Calculated properties

WMoS4 (space group P-3m1) (temperature: 300) was studied in r2SCAN+rVV10, where its highest directional κL at 300 K (r2SCAN+vdW) equals 153.2 W/m-K, its Tr(κL)/3 of the isotopically pure material at 300 K (BTE, r2SCAN functional) equals 132.58 W/m-K, its Γ_4ph/Γ_total of heat-carrying phonons at 300 K (r2SCAN, BTE) equals 3.8 %, its κ-weighted median phonon MFP (r2SCAN, BTE, 300 K) equals 313.0 nm, its aa component of the lattice thermal conductivity tensor at 300 K (BTE with r2SCAN force constants) equals 153.19 W/m-K and its BTE-calculated b-direction phonon thermal conductivity κph at 300 K in r2SCAN equals 153.19 W/m-K. Within r2SCAN+rVV10, trigonal Al2WSiON4 (space group P3m1) is found to have a highest directional κL at 300 K (r2SCAN+vdW) of 178.8 W/m-K. Within r2SCAN+rVV10, rhombohedral LaHBr2 (space group R3m) (temperature: 300) is found to have a highest directional κL at 300 K (r2SCAN+vdW) of 9.1 W/m-K, a Tr(κL)/3 of the isotopically pure material at 300 K (BTE, r2SCAN functional) of 6.61 W/m-K, a Γ_4ph/Γ_total of heat-carrying phonons at 300 K (r2SCAN, BTE) of 10.0 %, a κ-weighted median phonon MFP (r2SCAN, BTE, 300 K) of 37.5 nm, an aa component of the lattice thermal conductivity tensor at 300 K (BTE with r2SCAN force constants) of 9.11 W/m-K and a BTE-calculated b-direction phonon thermal conductivity κph at 300 K in r2SCAN of 9.11 W/m-K. Within r2SCAN+rVV10, rhombohedral Sc2Se2S (space group R-3m) (temperature: 300) is found to have a highest directional κL at 300 K (r2SCAN+vdW) of 7.6 W/m-K, a Tr(κL)/3 of the isotopically pure material at 300 K (BTE, r2SCAN functional) of 5.56 W/m-K, a Γ_4ph/Γ_total of heat-carrying phonons at 300 K (r2SCAN, BTE) of 6.0 %, a κ-weighted median phonon MFP (r2SCAN, BTE, 300 K) of 34.1 nm, an aa component of the lattice thermal conductivity tensor at 300 K (BTE with r2SCAN force constants) of 7.60 W/m-K and a BTE-calculated b-direction phonon thermal conductivity κph at 300 K in r2SCAN of 7.60 W/m-K. Within r2SCAN+rVV10, monoclinic GeSbSe (space group C2/m) is found to have a highest directional κL at 300 K (r2SCAN+vdW) of 5.8 W/m-K. trigonal WSeS (space group P-3m1) (temperature: 300) was studied in r2SCAN+D4, where its highest directional κL at 300 K (r2SCAN+vdW) equals 109.4 W/m-K, its Tr(κL)/3 of the isotopically pure material at 300 K (BTE, r2SCAN functional) equals 90.71 W/m-K, its Γ_4ph/Γ_total of heat-carrying phonons at 300 K (r2SCAN, BTE) equals 4.0 %, its κ-weighted median phonon MFP (r2SCAN, BTE, 300 K) equals 305.5 nm, its aa component of the lattice thermal conductivity tensor at 300 K (BTE with r2SCAN force constants) equals 109.41 W/m-K and its BTE-calculated b-direction phonon thermal conductivity κph at 300 K in r2SCAN equals 109.41 W/m-K. Within r2SCAN+rVV10, triclinic ordered ReSe0.5S1.5 (space group P-1) (temperature: 300) is found to have a highest directional κL at 300 K (r2SCAN+vdW) of 58.2 W/m-K, a Tr(κL)/3 of the isotopically pure material at 300 K (BTE, r2SCAN functional) of 36.41 W/m-K, a Γ_4ph/Γ_total of heat-carrying phonons at 300 K (r2SCAN, BTE) of 1.3 %, a κ-weighted median phonon MFP (r2SCAN, BTE, 300 K) of 191.4 nm, an aa component of the lattice thermal conductivity tensor at 300 K (BTE with r2SCAN force constants) of 57.15 W/m-K and a BTE-calculated b-direction phonon thermal conductivity κph at 300 K in r2SCAN of 47.87 W/m-K. GaSiSe (space group R-3m) (temperature: 300) was studied in r2SCAN+rVV10, where its highest directional κL at 300 K (r2SCAN+vdW) equals 35.5 W/m-K, its Tr(κL)/3 of the isotopically pure material at 300 K (BTE, r2SCAN functional) equals 26.92 W/m-K, its Γ_4ph/Γ_total of heat-carrying phonons at 300 K (r2SCAN, BTE) equals 10.0 %, its κ-weighted median phonon MFP (r2SCAN, BTE, 300 K) equals 179.7 nm, its aa component of the lattice thermal conductivity tensor at 300 K (BTE with r2SCAN force constants) equals 35.52 W/m-K and its BTE-calculated b-direction phonon thermal conductivity κph at 300 K in r2SCAN equals 35.52 W/m-K.